LaYSb₂B₂N₂ (P4mm, no. 99) by DFT-HSE06 -> calculated electronic band gap 0.00 eV
Ta₂HfAsP₂ (Amm2, no. 38) by DFT-PBEsol -> bulk elastic modulus 181 GPa
tantalum zinc gallium silicide (TaZnGaSi) (I-4m2, no. 119) by HISS -> lowest zone-center optical phonon frequency (negative if imaginary) 77.34 cm-1
scandium copper oxide (Sc₂CuO₄) (P4/ncc, no. 130) by SevenNet-0 (machine-learned potential) (remark: not the ground state; without LO-TO splitting) -> highest Γ-point phonon frequency 608 cm-1
YTl2BiSe2S2 (P2/m) by DFT-PBEsol -> E_form -0.93 eV per atom
ScCuOS (R-3m) by DFT-r2SCAN -> effective mass of electrons 1.33 m_0
HgZnSeTe (Cc) by PET-OMAD-S (machine-learned potential) -> volume per atom 28.0 Å³/atom
ScZrP2 (P4/mmm) by SevenNet-0 (machine-learned potential) -> volume per atom 18.6 Å³/atom